Zn<sub>4</sub>InGaO<sub>7</sub> (P6<sub>3</sub>/mmc, hexagonal), p-type conduction by r²SCAN+SOC → peak thermoelectric power factor per relaxation time at 300 K 13 ×10¹⁰ W/(m K² s), peak thermoelectric power factor per relaxation time at 600 K 23 ×10¹⁰ W/(m K² s), peak thermoelectric power factor per relaxation time at 900 K 32 ×10¹⁰ W/(m K² s)
CaYB (Cmcm, orthorhombic) by r²SCAN → Ca-site field-gradient asymmetry parameter 0.67, highest Ca NQR frequency 0.549 MHz, Y-site field-gradient asymmetry parameter 0.34
seligmannite PbCuAsS<sub>3</sub>, on the r2SCAN structure by G0W0@r²SCAN, plus r²SCAN's shift by spin-orbit coupling → theoretical electronic band gap 1.36 eV [lab value: band gap 1.33 eV (295 K)]
Cs<sub>2</sub>RbIrO<sub>4</sub> (I-4m2, tetragonal) by r²SCAN → magnitude of C<sub>Q</sub>(Ir) 528 MHz, highest Ir NQR frequency 264 MHz, O-site field-gradient asymmetry parameter 0.24
LaRuSbO<sub>6</sub> (P312, trigonal) by HSE06 → theoretical electronic band gap 1.99 eV
Sc<sub>3</sub>CrFe<sub>8</sub> (R3m, rhombohedral) by r²SCAN+SOC → magnetic anisotropy energy density 0.36 MJ/m³, magneto-crystalline anisotropy energy E<sub>MCA</sub> 0.043 meV per magnetic atom, magnetocrystalline anisotropy field μ₀H_A 1.1 T, hardness parameter κ 0.80, upper limit of the energy product 142 kJ/m³
Fe<sub>14</sub>RuIr (Cmmm, orthorhombic) by r²SCAN → iridium electric field gradient (V<sub>zz</sub>) -2.29 ×10²¹ V/m², Ir-site field-gradient asymmetry parameter 0.77
AuSbO<sub>3</sub> (C2/m, monoclinic) by GW (G0W0@HSE06) → theoretical electronic band gap 1.66 eV
Cs2MgPu2S6 (C2/m) by r²SCAN+rVV10 shifted to the HSE06 gap → direct contribution to the absorption coefficient at 589 nm 12 per μm
Ba<sub>6</sub>Rh<sub>2</sub>Pd (P-31m, trigonal) by r²SCAN → palladium electric field gradient (V<sub>zz</sub>) 0.43 ×10²¹ V/m², Pd-site field-gradient asymmetry parameter 0.32, magnitude of C<sub>Q</sub>(Pd) 6.82 MHz, highest Pd NQR frequency 2.01 MHz
MgMn<sub>2</sub>I<sub>6</sub> (C2/m, monoclinic) by r²SCAN+SOC → orbital magnetic moment of manganese with spins along [3 0 −1] 0.026 Bohr magnetons, orbital moment μ<sub>L</sub> of Mn for b-axis magnetisation 0.026 Bohr magnetons
Ca<sub>6</sub>VO<sub>8</sub> (I4/mmm, tetragonal) by r²SCAN+U → Weiss constant θ 0.20 K
Hg(NH2)Cl (Pmma), at 300 K by r²SCAN+rVV10 → percentage of κ<sub>lat</sub> carried by phonon coherences 8
Sm<sub>4</sub>MgRh (F-43m, cubic) by r²SCAN → formation enthalpy -0.39 eV/atom
Be2SnSiAs4 (I-4), P on Si's site by HSE06 → charge-state transition level (1+/0) referenced to the VBM 1.04 eV, charge-state transition level (1+/0) under the CBM 0.28 eV
Sc<sub>4</sub>FeIr<sub>3</sub> (I4/mmm, tetragonal) by r²SCAN+SOC → orbital moment of Fe for c-axis magnetisation 0.026 Bohr magnetons